Simulation summary

CaGa2O4 [Pna21], interstitial Ga by r2SCAN with HSE06 band edges → unpaired electron number in the q = +3 state 0.00, unpaired electron number in the q = +2 state 1, unpaired electron number in the q = +1 state 0.00